crystal	space group	system	method	computed band gap [eV]	expt.
WS2	P63/mmc	on the lattice of WSe2	LDA	0.62	WS2 (P63/mmc): band gap 1.3 eV (single crystal, p-type)